Compound, Symmetry, System, Functional, Remark, Result
amorphous InGaZnO4 of low density (4.75 g/cm³), -, "Zn atom (bonded to 4 O; 3.60 Å from the defect) at an O vacancy holding one H (charge +1; as H on metal; the missing O was bonded to 1 In, 1 Ga and 1 Zn; nearest metals In at 2.0 Å, Zn at 2.0 Å, Ga at 3.4 Å, In at 3.6 Å and Zn at 4.1 Å)", HSE06 on r2SCAN geometries, such values missed their lab check; a learned potential made the glass, ⁶⁷Zn NMR quadrupolar coupling parameter C_Q 18.0 MHz
aqueous cleavage of the Si-N bond of Si(SiH3)(NH2)2-NHSiH3 (a cluster model of silicon-rich nitride) by HF with H3O⁺, -, "3 extra explicit H2O, [preassociated etchant] = 1 M, associative mechanism", ωB97M-V/C-PCM//B3LYP-D4, this method missed its lab check, "relative Gibbs energy of the pre-reactive complex (25 °C, separated reactants as zero) -26.7 kJ mol⁻¹; G(first intermediate, adduct) − G(separated reactants) at 25 °C -108.0 kJ mol⁻¹; ΔG‡(TS2) with respect to the separated reactants for Si–O bond formation at 25 °C -76.8 kJ mol⁻¹; G_rel of intermediate 2 (adduct, 25 °C, reference: reactants at infinite separation) -76.9 kJ mol⁻¹; Gibbs energy of the third reaction intermediate (adduct) minus the summed Gibbs energies of the individual reactants at 25 °C -64.3 kJ mol⁻¹; Gibbs free energy of the fourth transition state (2 H transfers) relative to the separated reactants at 25 °C -62.8 kJ mol⁻¹"
diamond cubic Si, Fd-3m, "B on Si's site next to interstitial Fe, charge 0, spin 3/2, about C3v symmetry, nucleus: Si with 4 Si at 2.36 to 2.47 Å and 1 Fe at 2.41 Å, 2.41 Å from the atom with the most spin, mean of 3 alike", PBEsol on HSE06 geometries, the isotropic part lacks core polarization, isotropic ²⁹Si hyperfine parameter A_iso -1.20 MHz; ²⁹Si anisotropic HFCC A_aniso (A∥ = A_iso + 2A_aniso) -2.45 MHz
alpha-quartz SiO2, P3221, "Al on Si's site next to C on O's site, charge +1, atom: Al with 3 O at 1.67 to 1.93 Å and 1 C at 2.00 Å, part of the defect", r2SCAN, -, ground-state Bader charge of Al 2.44 e
NiAl(110) with 4.3 Br per nm² on its terrace, -, "etch step *AlBr + *Br → AlBr2(g) (the Al is an adatom, and takes Br from the terrace), 0.92 nm² cell", r2SCAN+rVV10, not checked against measurements; the open-shell product is less sure, "overall energy barrier, desorption included (largest energy rise from any state to any later state) 3.38 eV"
adsorbed BHBr₂ on Mo(321), -, -, RPBE//rev-vdW-DF2, the same calculation in rev-vdW-DF2 missed its lab check on binding energies, "harmonic-oscillator adsorption free energy at 10 Pa, 200 °C -0.57 eV; harmonic-oscillator adsorption free energy at 10 Pa, 300 °C -0.31 eV; harmonic-oscillator adsorption free energy at 10 Pa, 400 °C -0.06 eV"
splitting of surface-bound SiCl₂N(C(CH₃)(NCH₃))(CH₃) into surface-bound SiClN(C(CH₃)(NCH₃))(CH₃) and one Cl adatom on the NiSi₂(111) slab terminated by silicon, -, -, harmonic transition-state theory on optB88-vdW//rev-vdW-DF2, the same calculation in rev-vdW-DF2 missed its lab check on barriers, "200 °C forward rate constant, log10(k/s⁻¹) 8.6; 300 °C forward rate constant, log10(k/s⁻¹) 9.3; 400 °C forward rate constant, log10(k/s⁻¹) 9.8; lg(k_rev/s⁻¹) at 300 °C, site-normalised, unit coverages 7.1"
the reaction SiHF* → SiH* + F* on Mo/Si-terminated tetragonal MoSi2(110), -, -, harmonic transition-state theory on RPBE//rev-vdW-DF2, -, "200 °C forward rate constant, log10(k/s⁻¹) 3.6; 300 °C forward rate constant, log10(k/s⁻¹) 5.3; 400 °C forward rate constant, log10(k/s⁻¹) 6.4; lg(k_rev/s⁻¹) at 300 °C, site-normalised, unit coverages 7.4"
"aqueous reaction Si(NH₂)₂F-NHSiH₃ + OH⁻ (Si–N scission, SiN_x cluster model)", -, "1 further explicit water, etchant at 1 mol/L, associative path", r2SCAN-D4/SMD//B3LYP-D4, "this method missed its lab check; with so few waters the separated reactants lie too high, so the etchant seems too reactive; ωB97M-V's Si-N barriers are far below those from measured etch rates", activation free energy at 25 °C (largest rise from the reactants or any earlier minimum) 37.6 kJ mol⁻¹; lg(k/s⁻¹) per bond from Eyring theory at 25 °C and c(etchant) = 1 mol/L 6.2
O at the coincidence interface of Cu(111) with Ru(0001), -, "one solute atom per 0.72 nm², matched at 13:12 surface cells, rotated by 16.1°, Ru strained by -2.7% and -2.7%", r2SCAN, "this method missed its lab check; an idealized interface, with no sites tried inside the Ru; the conductor would break within itself first", "Rice-Wang change in work of separation per solute atom, solute on the Ru fracture surface (negative if embrittling) -2.18 eV; change in work of separation per area for cleavage that leaves the solute on ruthenium -0.49 J/m²"
clean Ru(0001), -, "reaction [I]* + Hf(NMe2)4 → NMe2* + [I]Hf(NMe2)3* (Hf(NMe2)4 = tetrakis(dimethylamido)hafnium) at a full inhibitor layer of iodoethane (bound by EtI → C2H4* + I* + ½ H2; 2.5 per nm²), less one molecule per cell,, 1.57 nm² supercell, gas pressure 10 Pa", transition-state theory on r2SCAN+rVV10, "not checked against measurements; the product can fall back, so it assumes a further step that takes 1 s; with estimated vibrations", "log₁₀ of the net reaction rate per surface site (s⁻¹) at 150 °C, side reactions ignored -6.8; log₁₀ of the net reaction rate per surface site (s⁻¹) at 250 °C, side reactions ignored -9.3; log₁₀ of the net reaction rate per surface site (s⁻¹) at 350 °C, side reactions ignored -11.0"
O at an interstitial site in amorphous In-Zn oxide (In:Zn = 1:2 at. ratio), -, "at a site where it rests at charge 0 as a peroxide ion, with O bonded to Zn at 1.97 Å, Zn at 2.08 Å, and O bonded to In at 2.13 Å, In at 2.23 Å, Zn at 2.42 Å, Fermi level at the conduction band minimum, against ½O2", r2SCAN, "a learned potential made the glass; not checked against measurements, and a related check on crystals missed; a single hole may be bound too weakly; one site in one model", E^f (q = -1) 0.74 eV
isolated system of one neutral krypton atom and one neutral palladium atom, -, "μ < 0 if Pd is δ−, lowest-energy electronic solution found", scalar-relativistic r2SCAN, -, dipole moment function μ(R) at R = 0.7 Å 1.01 D; dipole moment function μ(R) at R = 0.8 Å -0.70 D; dipole moment function μ(R) at R = 0.9 Å -0.95 D; dipole moment function μ(R) at R = 1 Å -0.03 D; dipole moment function μ(R) at R = 1.1 Å 0.81 D; dipole moment function μ(R) at R = 1.2 Å 1.34 D
surface-bound SiFI₂ on silicon-terminated TaSi₂(10-12), -, -, RPBE//rev-vdW-DF2, "the same calculation in rev-vdW-DF2 missed its lab check; some starts fell apart, so it may be short-lived", "E_form using HF, SiH₄, HI and H₂ gases as references -2.56 eV"
gaseous InMe(NH3), -, name: ammine(methyl)indium, ωB97M-V//ωB97X-D3(BJ), not checked against measurements; the ion is at best metastable; a dipole-bound anion wouldn't show in this basis, adiabatic electron affinity (anion is a weakly bound complex of fragments) -0.09 eV
w-AlN, -, "oxygen interstitial defect (Oᵢ), uncharged defects at 1E20/cm3, mean over crystal directions", HSE06 (partly with r2SCAN force constants) + T-matrix and Boltzmann transport, the same calculation in r2SCAN missed its lab check, relative reduction in κph (300 K) 45 %; Δ(1/κ) at 300 K 2.4 m K/kW
formation of TaF₃* and an adsorbed nitrogen atom from TaNF₃* on nitrogen-terminated ε-TaN(10-11), -, -, optB88-vdW//rev-vdW-DF2, this method puts whole depositions too far uphill, "reaction energy relative to isolated adsorbed species, without coadsorbate interactions 0.89 eV"
rhenium nitride (Re₃N), No. 187, -, RPBE, not checked against measurements, "ballistic conductance per unit area across the (0001) plane 0.976 ×10¹⁵ S/m²; ballistic conductance per unit area across the (10-10) plane 0.716 ×10¹⁵ S/m²; ballistic conductance per unit area across the (11-20) plane 0.725 ×10¹⁵ S/m²; ballistic conductance per unit area across the (10-11) plane 0.805 ×10¹⁵ S/m²; ⟨G/A⟩ in the ballistic limit, averaged over all plane normals 0.870 ×10¹⁵ S/m²"
gas-phase dissociation Ir(NMe2)2 → Ir(NMe2) + NMe2, -, -, r2SCAN-D4//ωB97X-D3(BJ), not checked against measurements, BDE(0 K) 3.43 eV
rhombohedral YOF, R-3m, H on F's site, HSE06, -, most positive thermodynamically stable charge state 2 e
F-43m phase of SiGe with Al-for-Si substitution at 6.25% of the Si positions (doping level 1.5×10²¹ cm⁻³), -, "ordered alloy phase, periodic dopants in the neutral charge state, lattice vectors of the r2SCAN-relaxed undoped host", r2SCAN, the same calculation in HSE06 missed its lab check, SOC correction to m*_opt for the undoped host with rigid bands filled to the same hole density 5 %
a-In–Ga–Zn–O with cation ratio In:Ga:Zn = 5:1:6, -, "O atom (bonded to 2 In and 1 Zn; to 2 In and 2 Zn without the defect; 2.43 Å from the defect) at an O vacancy holding one H (charge +1; as H on metal; the missing O was bonded to 4 In; nearest metals In at 1.9 Å, In at 2.3 Å, In at 2.3 Å, In at 2.4 Å and In at 3.8 Å)", LAK on r2SCAN geometries, such values missed their lab check; a learned potential made the glass, ¹⁷O quadrupolar coupling constant C_Q 4.44 MHz
aluminum oxide (Al₂O₃), No. 167, "corundum lattice, balanced biaxial tensile strain parallel to (11-20), unconstrained out of plane", r2SCAN, -, mean in-plane true stress σ∥ (biaxial ε = 0.8%) 4.22 GPa; mean in-plane true stress σ∥ (biaxial ε = 2%) 10.1 GPa; mean in-plane true stress σ∥ (biaxial ε = 4%) 18.5 GPa; mean in-plane true stress σ∥ (biaxial ε = 6%) 25.2 GPa; mean in-plane true stress σ∥ (biaxial ε = 8%) 30.0 GPa
product complex of the gas-phase protolysis Mo(CH2CHCH2)Cp(CO)2 + CH3OH → Mo(CH2CHCH2)(CH3O)(CO)2 + CpH, -, spin singlet, ωB97X-D3(BJ), -, separation of the hydrogen and carbon atoms between which the reaction forms a bond 1.10 angstrom; hydrogen-carbon bond order from Mayer analysis for the bond that the reaction forms 0.92
"monoclinic Hf₀.₅Zr₀.₅O₂, space group P21/c, doped with beryllium (3.12% of cation sites) and containing 1.56% compensating oxygen vacancies", -, "epitaxially strained to the (111) plane of the polar phase at +2% biaxial strain, in its own lowest-energy orientation, single Zr₁₆Hf₁₅BeO₆₃ SQS", PBEsol, not checked against measurements, theoretical VBM–CBM gap (counting any defect levels) 3.66 eV
amorphous Si3N4 with 4.3 NH2 and 4.3 NH per nm², -, "reaction N-[C2H6ClSi]* + MoO2Cl2 → N-MoOCl2(O[C2H6ClSi])* at a full inhibitor layer of dichlorodimethylsilane (bound by SiMe2Cl2 + H* → SiC2H6Cl* + HCl; 2.6 per nm²), less one molecule per cell,, 1.16 nm² cell", r2SCAN+rVV10, one patch of a glass that a learned potential made; the slab has a lower form, net Bader charge of the reacting N atom at the TS -2.06 e; net Bader charge of the reacting Si atom at the TS 2.94 e; net Bader charge of the reacting Mo atom at the TS 2.55 e; net Bader charge of the reacting O atom at the TS -1.25 e
the reaction CHOH* → COH* + H* on Si-terminated tetragonal WSi2(112), -, -, harmonic transition-state theory on r2SCAN+rVV10//rev-vdW-DF2, the same calculation in rev-vdW-DF2 missed its lab check on barriers, "lg(k_rev/s⁻¹) at 300 °C, site-normalised, unit coverages 2.4"
"Si-doped GaAs (F-43m, 8.1×10²⁰ cm⁻³, 3.7% of Ga sites substituted)", -, "non-SOC calculation, ordered array of neutral impurities, host at its undoped r2SCAN lattice constants", HSE06 on r2SCAN geometries, not checked against measurements, "folding-corrected band slope dE/dk at the Fermi surface relative to the undoped band's 1; spectral weight retained by the unfolded band at EF 79 %; fraction of the band's weight on silicon at the Fermi surface 8.7 %; projected weight of the undoped band on the atom to be replaced, at the Fermi surface 2.3 %"
reaction Al(N(CH3)2)2(EtCp)* → Al(N(CH3)2)2* + (EtCp)* on Al/Ir-terminated IrAl(110), -, -, rev-vdW-DF2, this method missed its lab check, activation energy (Ea) relative to the adsorbed reactant state 0.69 eV; ETS relative to the gas-phase reactant -2.91 eV
"F(ads) on bare Cu(110), atomic adsorption", -, adsorbate surface density 0.93 × 10¹⁸ m⁻², rev-vdW-DF2, -, "shortest interfacial F-Cu bond, adsorbate F to substrate Cu 1.96 angstrom"
gas-phase reaction Sc(OEt)3 → ScH(OEt)2 + MeCHO, -, -, r2SCAN-D4//PBE0-D3(BJ), not checked against measurements, reaction enthalpy at 298 K 247.7 kJ mol⁻¹
isolated system of one neutral niobium atom and one neutral silver atom, -, "head-on approach along the lowest potential curve found, at the stated c.m. energy", scalar-relativistic CCSD(T), not checked against measurements, turning-point distance for a collision energy of 1 eV 2.030 angstrom; turning-point distance for a collision energy of 3 eV 1.901 angstrom; turning-point distance for a collision energy of 10 eV 1.678 angstrom; turning-point distance for a collision energy of 30 eV 1.431 angstrom; turning-point distance for a collision energy of 100 eV 1.155 angstrom; turning-point distance for a collision energy of 300 eV 0.920 angstrom